{"compound": "ordered In0.5Ga0.25Al0.25Sb", "space_group": "P3m1", "method": "r²SCAN", "remark": "doubtful: it includes the strain energy of another functional's geometry", "E_form [eV atom⁻¹]": -0.21}